Simulation summary

Calculations on the 119Sn Mössbauer spectrum of SrIrGaSn (R3m) with r²SCAN yield a δ(Sn) relative to CaSnO₃ or SnO₂ of 1.86 mm/s, a Sn Mössbauer ΔE_Q of -0.28 mm/s, a zz component of the Sn electric-field-gradient tensor in its principal axis system of 3.34 ×10²¹ V/m² and a η_Q(Sn) of 0.00.
Calculations on the 119Sn Mössbauer parameters of Ca₂Pd₆Sn (C2/m, no. 12) with r²SCAN yield a δ(Sn) relative to CaSnO₃ or SnO₂ of 1.65 mm/s, a Sn Mössbauer ΔE_Q of 1.27 mm/s, a zz component of the Sn electric-field-gradient tensor in its principal axis system of -15.3 ×10²¹ V/m² and a η_Q(Sn) of 0.13.
Calculations on the 119Sn Mössbauer parameters of RhPt₉Sn₂ (P4/mmm, no. 123) with r²SCAN yield a δ(Sn) relative to CaSnO₃ or SnO₂ of 1.32 mm/s, a Sn Mössbauer ΔE_Q of 0.02 mm/s, a zz component of the Sn electric-field-gradient tensor in its principal axis system of -0.27 ×10²¹ V/m² and a η_Q(Sn) of 0.00.
Calculations on the 119Sn Mössbauer parameters of Ba₂SnSb₂ (Cmc2₁, no. 36) with r2SCAN+rVV10 yield a δ(Sn) relative to CaSnO₃ or SnO₂ of 2.40 mm/s, a Sn Mössbauer ΔE_Q of 1.15 mm/s, a zz component of the Sn electric-field-gradient tensor in its principal axis system of -13.9 ×10²¹ V/m² and a η_Q(Sn) of 0.04.
Calculations on the 119Sn Mössbauer spectrum of Pr2Ni2Sn (Immm) with r²SCAN yield a δ(Sn) relative to CaSnO₃ or SnO₂ of 1.63 mm/s, a Sn Mössbauer ΔE_Q of 0.32 mm/s, a zz component of the Sn electric-field-gradient tensor in its principal axis system of -3.70 ×10²¹ V/m² and a η_Q(Sn) of 0.46.
Calculations on the 119Sn Mössbauer parameters of PdSn₄ (P4/nbm, no. 125) with r²SCAN yield a δ(Sn) relative to CaSnO₃ or SnO₂ of 2.54 mm/s, a Sn Mössbauer ΔE_Q of -0.67 mm/s, a zz component of the Sn electric-field-gradient tensor in its principal axis system of 7.72 ×10²¹ V/m² and a η_Q(Sn) of 0.57.
With r²SCAN, we obtain for the 119Sn Mössbauer spectrum of Sr2Au5Sn2 (C2/m) a δ(Sn) relative to CaSnO₃ or SnO₂ of 2.12 mm/s, a Sn Mössbauer ΔE_Q of -1.02 mm/s, a zz component of the Sn electric-field-gradient tensor in its principal axis system of 12.1 ×10²¹ V/m² and a η_Q(Sn) of 0.33.
Calculations on the 119Sn Mössbauer spectrum of InSn3I8 (R-3m) with r2SCAN+rVV10 yield a δ(Sn) relative to CaSnO₃ or SnO₂ of 4.05 mm/s, a Sn Mössbauer ΔE_Q of -0.06 mm/s, a zz component of the Sn electric-field-gradient tensor in its principal axis system of 0.69 ×10²¹ V/m² and a η_Q(Sn) of 0.01.
With r2SCAN+rVV10, we obtain for the 119Sn Mössbauer spectrum of Cs2SrSnBr6 (P4/mmm) a δ(Sn) relative to CaSnO₃ or SnO₂ of 4.11 mm/s, a Sn Mössbauer ΔE_Q of -0.14 mm/s, a zz component of the Sn electric-field-gradient tensor in its principal axis system of 1.68 ×10²¹ V/m² and a η_Q(Sn) of 0.00.
Calculations on the 119Sn Mössbauer parameters of MnSn₂O₆ (P4₂/mnm, no. 136) with r²SCAN yield a δ(Sn) relative to CaSnO₃ or SnO₂ of 0.09 mm/s, a Sn Mössbauer ΔE_Q of -0.46 mm/s, a zz component of the Sn electric-field-gradient tensor in its principal axis system of 4.97 ×10²¹ V/m² and a η_Q(Sn) of 0.84.
With r²SCAN, we obtain for the 119Sn Mössbauer parameters of Au₅SnSi (P4/mmm, no. 123) a δ(Sn) relative to CaSnO₃ or SnO₂ of 2.32 mm/s, a Sn Mössbauer ΔE_Q of 0.25 mm/s, a zz component of the Sn electric-field-gradient tensor in its principal axis system of -3.01 ×10²¹ V/m² and a η_Q(Sn) of 0.00.
With r²SCAN, we obtain for the 119Sn Mössbauer parameters of SrSnTeO₆ (P3̄1c, no. 163) a δ(Sn) relative to CaSnO₃ or SnO₂ of 0.14 mm/s, a Sn Mössbauer ΔE_Q of -0.49 mm/s, a zz component of the Sn electric-field-gradient tensor in its principal axis system of 5.89 ×10²¹ V/m² and a η_Q(Sn) of 0.00.
Calculations on the 119Sn Mössbauer spectrum of Rh3Sn2 (P-3m1) with r²SCAN yield a δ(Sn) relative to CaSnO₃ or SnO₂ of 1.49 mm/s, a Sn Mössbauer ΔE_Q of -0.47 mm/s, a zz component of the Sn electric-field-gradient tensor in its principal axis system of 5.63 ×10²¹ V/m² and a η_Q(Sn) of 0.00.
Calculations on the 119Sn Mössbauer parameters of TlAgSnBr₆ (P3̄1c, no. 163) with r2SCAN+rVV10 yield a δ(Sn) relative to CaSnO₃ or SnO₂ of 1.14 mm/s, a Sn Mössbauer ΔE_Q of 0.01 mm/s, a zz component of the Sn electric-field-gradient tensor in its principal axis system of -0.128 ×10²¹ V/m² and a η_Q(Sn) of 0.00.
Calculations on the 119Sn Mössbauer parameters of Ca₄Au₃Sn (R3̄m, no. 166) with r²SCAN yield a δ(Sn) relative to CaSnO₃ or SnO₂ of 2.07 mm/s, a Sn Mössbauer ΔE_Q of -0.06 mm/s, a zz component of the Sn electric-field-gradient tensor in its principal axis system of 0.74 ×10²¹ V/m² and a η_Q(Sn) of 0.00.
Calculations on the 119Sn Mössbauer parameters of Pt₇SnGe₂ (I4/mmm, no. 139) with r²SCAN yield a δ(Sn) relative to CaSnO₃ or SnO₂ of 1.23 mm/s, a Sn Mössbauer ΔE_Q of -0.01 mm/s, a zz component of the Sn electric-field-gradient tensor in its principal axis system of 0.085 ×10²¹ V/m² and a η_Q(Sn) of 0.00.
With r²SCAN, we obtain for the 119Sn Mössbauer parameters of Fe₂SnSb₂ (C2/c, no. 15) a δ(Sn) relative to CaSnO₃ or SnO₂ of 2.28 mm/s, a Sn Mössbauer ΔE_Q of -2.24 mm/s, a zz component of the Sn electric-field-gradient tensor in its principal axis system of 27.0 ×10²¹ V/m² and a η_Q(Sn) of 0.12.
With r²SCAN, we obtain for the 119Sn Mössbauer spectrum of MgRuSn4 (I4/mcm) a δ(Sn) relative to CaSnO₃ or SnO₂ of 2.11 mm/s, a Sn Mössbauer ΔE_Q of 0.80 mm/s, a zz component of the Sn electric-field-gradient tensor in its principal axis system of -8.94 ×10²¹ V/m² and a η_Q(Sn) of 0.70.
Calculations on the 119Sn Mössbauer parameters of ZnSnTeO₆ (P3̄1c, no. 163) with r²SCAN yield a δ(Sn) relative to CaSnO₃ or SnO₂ of 0.15 mm/s, a Sn Mössbauer ΔE_Q of -0.65 mm/s, a zz component of the Sn electric-field-gradient tensor in its principal axis system of 7.83 ×10²¹ V/m² and a η_Q(Sn) of 0.00.
Calculations on the 119Sn Mössbauer spectrum of RbTmSnBr6 (P312) with r2SCAN+rVV10 yield a δ(Sn) relative to CaSnO₃ or SnO₂ of 4.24 mm/s, a Sn Mössbauer ΔE_Q of -0.06 mm/s, a zz component of the Sn electric-field-gradient tensor in its principal axis system of 0.70 ×10²¹ V/m² and a η_Q(Sn) of 0.00.
With r²SCAN, we obtain for the 119Sn Mössbauer spectrum of CsNaSnF6 (P312) a δ(Sn) relative to CaSnO₃ or SnO₂ of -0.25 mm/s, a Sn Mössbauer ΔE_Q of -0.09 mm/s, a zz component of the Sn electric-field-gradient tensor in its principal axis system of 1.08 ×10²¹ V/m² and a η_Q(Sn) of 0.00.
Calculations on the 119Sn Mössbauer parameters of BaSrIn₂Sn₂ (P6₃/mmc, no. 194) with r²SCAN yield a δ(Sn) relative to CaSnO₃ or SnO₂ of 2.00 mm/s, a Sn Mössbauer ΔE_Q of 0.45 mm/s, a zz component of the Sn electric-field-gradient tensor in its principal axis system of -5.47 ×10²¹ V/m² and a η_Q(Sn) of 0.00.
With r²SCAN, we obtain for the 119Sn Mössbauer parameters of Rh₅PdSn₃ (P6₃/mcm, no. 193) a δ(Sn) relative to CaSnO₃ or SnO₂ of 1.46 mm/s, a Sn Mössbauer ΔE_Q of -1.01 mm/s, a zz component of the Sn electric-field-gradient tensor in its principal axis system of 12.1 ×10²¹ V/m² and a η_Q(Sn) of 0.18.
Calculations on the 119Sn Mössbauer parameters of Pd₁₂Au₆Sn (R3̄, no. 148) with r²SCAN yield a δ(Sn) relative to CaSnO₃ or SnO₂ of 1.41 mm/s, a Sn Mössbauer ΔE_Q of 0.03 mm/s, a zz component of the Sn electric-field-gradient tensor in its principal axis system of -0.42 ×10²¹ V/m² and a η_Q(Sn) of 0.00.